Formula & Symmetry & Case & Functional & Remark & a$_{iso}$(²⁷Al) [MHz] & ²⁷Al anisotropic hyperfine constant b (A∥ = a + 2b) [MHz] \\
\hline
alpha-Al$_{2}$O$_{3}$ & No. 167 & ruthenium interstitial, charge 0, spin 1, about S6 symmetry, nucleus: Al with 6 O at 1.84 to 2.13 Å and 1 Ru at 2.20 Å, 2.2 Å from the atom with the most spin, mean of 2 alike & DD-PBE0 on HSE06 geometries & the ground state is unsure; the isotropic part lacks core polarization & -27.4 & 0.78 \\